Calculated properties

Crystal; Symmetry; Method; Result
Au6Ba2GeSi; #12; r²SCAN; mean ε2 over 800–2500 nm (interband only, no Drude term) 34
Na2Zr(OH)6; P-3; r2SCAN+rVV10; "electron effective mass m_n* (density of states) 6.5 m0; CB effective density of states at 300 K 4.2e+20 cm^-3; energy offset of the second conduction band from the first 0.11 eV; hole mass 3.3 m0; m_h* (DOS) 8.8 m0; 300 K effective density of valence-band states N_V 6.5e+20 cm^-3"